First-principles data

Within r2SCAN, Cu3OF5 (space group #2) is found to have a Vzz(O) of -13.3 ×10²¹ V/m², an EFG asymmetry parameter η at the O site of 0.42, a magnitude of e²qQ/h at the O site of 8.26 MHz and a maximum oxygen nuclear quadrupole resonance (NQR) frequency of 2.40 MHz.